{"compound": "GaZnCuBa", "space_group": "R3m", "method": "PBEsol", "remark": "without LO-TO splitting", "highest optical phonon frequency at Γ [cm-1]": 211}
{"compound": "Zn₂Hg₂BeSe₅", "space_group": "I4̄m2", "system": "uniaxially strained by +1.2% along [100]", "method": "PET-OMAD-S+D3(BJ) (machine-learned potential)", "remark": "without LO-TO splitting", "highest optical phonon frequency at Γ [cm-1]": 481}